DFT results

According to GGA-PBEsol, YCo2Ge2 (I4/mmm) has a density ρ of 7.67 g/cc, an energy above the lowest-energy combination of other phases of -65 meV/atom and a density of states at the Fermi level of 0.59 per eV per atom.
According to r²SCAN, MnCoAl$_2$ (P4/mmm) has a density ρ of 5.62 g/cc, an energy above the lowest-energy combination of other phases of 20 meV/atom, an atomisation energy per atom of 4.20 eV per atom and a density of states at the Fermi level of 0.33 per eV per atom.
At the r²SCAN level, YHf$_2$Ru$_3$ (P$\bar{3}$m1) shows a density ρ of 11.75 g/cc, an energy above the lowest-energy combination of other phases of 33 meV/atom, an atomisation energy per atom of 6.62 eV per atom and a density of states at the Fermi level of 0.26 per eV per atom.
At the r²SCAN+rVV10 level, chalcopyrite BeGeAs$_2$ shows a density ρ of 4.90 g/cc, an energy above the lowest-energy combination of other phases of -66 meV/atom and an atomisation energy per atom of 3.76 eV per atom.
According to r²SCAN+rVV10, Ca$_2$Ni$_3$O$_8$ (C2/m) has a density ρ of 4.49 g/cc, an energy above the lowest-energy combination of other phases of -12 meV/atom and an atomisation energy per atom of 4.97 eV per atom.
According to r²SCAN, Mg$_8$Ga (I4/mmm) has a density ρ of 2.28 g/cc, an energy above the lowest-energy combination of other phases of 34 meV/atom, an atomisation energy per atom of 1.86 eV per atom and a density of states at the Fermi level of 0.35 per eV per atom.
At the r²SCAN level, hexagonal trinickel nitride shows a density ρ of 8.22 g/cc, an energy above the lowest-energy combination of other phases of 31 meV/atom, an atomisation energy per atom of 4.66 eV per atom and a density of states at the Fermi level of 0.53 per eV per atom. When Ni3N (hexagonal, P6322) is measured, the density is 7.66 g/cm³.
At the r²SCAN level, Mg$_2$Ir$_2$Ge (C2/c) shows a density ρ of 9.53 g/cc, an energy above the lowest-energy combination of other phases of 5 meV/atom, an atomisation energy per atom of 4.78 eV per atom and a density of states at the Fermi level of 0.15 per eV per atom.
According to r²SCAN+rVV10, BiIn$_3$S$_6$ (Pnma) has a density ρ of 5.45 g/cc, an energy above the lowest-energy combination of other phases of 72 meV/atom and an atomisation energy per atom of 3.50 eV per atom.
According to r²SCAN, Y$_6$CN$_2$ (C2/m) has a density ρ of 4.89 g/cc, an energy above the lowest-energy combination of other phases of 51 meV/atom, an atomisation energy per atom of 5.62 eV per atom and a density of states at the Fermi level of 0.56 per eV per atom.
At the rev-vdW-DF2 level, YSI (Pmmn) shows a density ρ of 4.06 g/cc and an energy above the lowest-energy combination of other phases of 1 meV/atom. When YSI (hexagonal) is measured, the density is 4.03 g/cm³ (X-ray density).
According to r²SCAN, Mg4VO5 (C2/m) has a density ρ of 4.02 g/cc, an energy above the lowest-energy combination of other phases of 14 meV/atom and an atomisation energy per atom of 5.39 eV per atom.